formula & case & theory & remark & result \\
\hline
bare (001) surface of monoclinic HfO$_{2}$ & C atom (bonded to 3 H and C; one of 4 alike) of intact adsorbed Si(OEt)4, coverage 0.95 × 10¹⁴ cm⁻² & r2SCAN+rVV10 & the surface is metastable, as it has a lower form; partly dissociated, with a bond stretched by over 18%; at best metastable, as a reacted form is lower & bond distance R(C–H) 1.09 angstrom; bond length d(C-C) 1.51 angstrom; height relative to the topmost heavy atom of the surface before adsorption 3.2 angstrom \\
adlayer of CN on Al-terminated D023-ZrAl$_{3}$(110) & lateral cell area: 1.47 nm² & rev-vdW-DF2 & not checked against measurements; the surface itself rearranges; may be far too high, as forms that rebuild the surface were set aside & E$_{f}$/adsorbate (mean) at 9.5 per nm², gas references CH$_{4}$, NH$_{3}$ and H$_{2}$ 2.17 eV \\